A neutral native Ga interstitial (Ga_i) in rhombohedral As5GaIn6N2 [R3m] (42-atom supercell, referenced to the pure elements) was studied in r²SCAN, where its energy of formation equals -0.1 eV.
A neutral La-on-K antisite (La_K) in tetragonal potassium lanthanum iron oxide (KLaFe2O6) [P4/mmm] (40 atoms per supercell) was studied in WC (remark: doubtful), where its net μ_spin per cell equals 27.43 Bohr magnetons.
Within HSE, a Sb atom occupying a Pb lattice site (Sb_Pb) in orthorhombic yttrium copper lead sulfide (YCuPbS3) [Pnma] (1 out of 8) (remark: doubtful: the cells may differ in a second way, such as a distortion that only some of them made, so their differences needn't come from the stated change) is found to have a c-axis length of 13.12 angstrom, an avg. dopant–NN distance (7 neighbors) of 3.094 angstrom and a change in cell volume per atom of 0.861 %.
Within r²SCAN+rVV10, the (100) face of tetragonal Hf-Rh-Ni-Zn compound HfRhNiZn [I-4m2] (4.0 Å thick layer) is found to have a WF of 4.2 eV.
Within LDA, a neutral Cd vacancy defect (Vac_Cd) (next to 6 Te) in monoclinic Cd2Pb6SeTe7 [Pm] (32-atom supercell, referenced to the pure elements) (remark: doubtful: it includes the strain energy of another functional's geometry) is found to have an energy of formation of 1.6 eV.
Within SevenNet-0 (machine-learned potential), trigonal ordered Sn0.0625Si0.4375Ge0.5 [P3m1] is found to have a bulk modulus of 73 GPa.
orthorhombic Hf2Ir8TiZn4Zr [Imm2] was studied in MACE-MPA-0 (machine-learned potential), where its bulk modulus equals 172 GPa.
Within r²SCAN, a neutral Pt-on-Y antisite in Y2RhPt5 [Pbam] (32-atom cell, from the pure elements) is found to have an energy of formation of 4.2 eV.